Simulation summary

| compound | system | functional | remark | r2SCAN activation energy for dissociation of adsorbed NH₃ [eV] | r2SCAN dissociative adsorption energy of NH₃ (adjacent fragments) [eV] | r2SCAN transition-state energy for NH₃ dissociation [eV] |
|---|---|---|---|---|---|---|
| B2 CuSc | (110) surface | r2SCAN | on (110), N next to Sc, H to Cu and Sc | 0.67 | -2.45 | -0.338 |